[DFT (PBE)] vanadium niobium oxide (VNbO₄) (space group #65), (010) in-plane biaxial strain of +2%: magnetic moment = 0.32 Bohr magnetons per atom
[r2SCAN+D3(BJ)] barium lead tin oxide (BaPbSn₂O₆) (space group #123), [110], [001] shear strain component = +1.2%: calculated Eg^dir = 2.736 eV